PBEsol+SOC run on Co2PdPtNi8 in C2/m finished: density of states within about 0.4 eV of the Fermi level = 1.431 states/eV per atom, largest spin moment on one atom = 1.804 μB, largest orbital moment on one atom, in size = 0.096 μB